{"formula": "MoRuAl", "sg": "I4mm", "case": "(110) surface, 6.2 Å film", "xc": "HSE12s", "remark": "doubtful: it includes the strain energy of another functional's geometry", "E_surf [J/m^2]": 2.71}
{"formula": "monoclinic K2Li2HfSe4 (potassium lithium hafnium selenide)", "sg": "C2/m, #12", "xc": "PET-MAD-S 1.6 (machine-learned potential)", "formation energy [eV per atom]": -1.53}
{"formula": "orthorhombic AgCu6 intermetallic", "sg": "Immm, #71", "case": "(110) face, 6.3 Å thick film", "xc": "LDA", "calculated Eg [eV]": 0.00}
{"formula": "triclinic Cu4CoSnSiS7", "sg": "P1, #1", "xc": "r2SCAN", "remark": "not the ground state", "longitudinal sound velocity vl (polycrystalline) [km s⁻¹]": 5.418, "transverse acoustic velocity vT in polycrystalline form [km s⁻¹]": 2.821, "Debye temperature ΘD from the average sound velocity [K]": 355.2}
{"formula": "triclinic ordered In0.25Al0.25Ga0.5P0.5Sb0.5", "sg": "P1, #1", "xc": "r2SCAN", "longitudinal sound velocity vl (polycrystalline) [km s⁻¹]": 4.960, "transverse acoustic velocity vT in polycrystalline form [km s⁻¹]": 2.852, "Debye temperature ΘD from the average sound velocity [K]": 320.0}
{"formula": "triclinic TiGa6AlAs8 (titanium gallium aluminum arsenide)", "sg": "P1, #1", "case": "dopants on mutually distant sites", "xc": "HISS", "calculated E_LUMO − E_HOMO [eV]": 0.502}
{"formula": "hexagonal Zr3TiWSi3 (zirconium titanium tungsten silicide)", "sg": "P-6c2, #188", "case": "neutral point defect Ti_W, 32-site supercell", "xc": "PBEsol", "density of states within about 0.4 eV of the Fermi energy [states/eV per atom]": 0.590}
{"formula": "Cd2Hg2ZnS5", "sg": "Cm", "xc": "PBEsol", "cell volume per atom [A^3/atom]": 23.7}
{"formula": "orthorhombic ordered Mg0.5Cd0.5S0.75Se0.25", "sg": "Cmmm, #65", "case": "neutral point defect H_i, pure-element reservoirs, 32-atom supercell", "xc": "HSE06", "remark": "doubtful: it includes the strain energy of another functional's geometry", "energy of formation [eV]": 1.54}
{"formula": "tetragonal VNiGa2 intermetallic", "sg": "P4/mmm, #123", "xc": "MACE-MPA-0 (machine-learned potential)", "GH [GPa]": 51.96, "E_Hill [GPa]": 137.5, "c11 [GPa]": 223.2, "c12 [GPa]": 71.00, "c13 [GPa]": 108.1, "c33 [GPa]": 152.2}
{"formula": "K2MgGeSe4", "sg": "I-42m", "case": "(100) surface, 11.9 Å film", "xc": "PBEsol+D3(BJ)", "electron affinity χ [eV]": 3.64}
{"formula": "MgScRhPt", "sg": "F-43m", "case": "(110) surface, 8.9 Å film", "xc": "r2SCAN+SOC", "work function φ [eV]": 4.16}
{"formula": "rhombohedral Ba2MgAu6Al intermetallic", "sg": "R-3m, #166", "xc": "PBEsol", "cell volume per atom [A^3/atom]": 24.5}
{"formula": "triclinic CrGe2F6", "sg": "P-1, #2", "xc": "HSE06", "remark": "doubtful: it includes the strain energy of another functional's geometry", "formation energy [eV per atom]": -2.34}
{"formula": "tetragonal TiV2Sb (titanium vanadium antimonide)", "sg": "P4_2/mmc, #131", "case": "neutral vanadium antisite on the titanium site, 32-site supercell", "xc": "r2SCAN", "mean outward relaxation of the nearest neighbours around the defect [Å]": -0.075, "maximum host-atom displacement [Å]": 0.075}
{"formula": "monoclinic PdAuAg4 intermetallic", "sg": "C2/m, #12", "case": "neutral point defect Au_Pd, 36-site supercell", "xc": "r2SCAN+rVV10+SOC", "density of states within about 0.4 eV of the Fermi energy [states/eV per atom]": 0.280}